DFT results

- MoP (P-6m2), dissolved Y, rich limits set by the pure elements or spontaneous vacancies, ignoring other compounds: r²SCAN (remark: this method missed its lab check; this route is in doubt) equilibrium activation energy of diffusion by Mo vacancies, from its most stable site (Mo-rich) 6.10 eV, equilibrium activation energy of diffusion by Mo vacancies, from its most stable site (P-rich) 4.69 eV
- orthorhombic MoN (Pnma), Ge solute, chemical potentials bounded by the elemental phases or spontaneous vacancy formation, competing compounds not considered: PBEsol on r2SCAN geometries (remark: the same calculation in r2SCAN missed its lab check; the perfect host can distort, which makes this less sure; this route is in doubt) equilibrium activation energy of diffusion by Mo vacancies, from its most stable site (Mo-rich) 3.33 eV, equilibrium activation energy of diffusion by Mo vacancies, from its most stable site (N-rich) 2.26 eV
- cubic Mo3Si (Pm-3n), Ru solute, chemical potentials bounded by the elemental phases or spontaneous vacancy formation, competing compounds not considered: r²SCAN (remark: this method missed its lab check; this route is in doubt) equilibrium activation energy of diffusion by Mo vacancies, from its most stable site (Mo-rich) 4.82 eV, equilibrium activation energy of diffusion by Mo vacancies, from its most stable site (Si-rich) 4.38 eV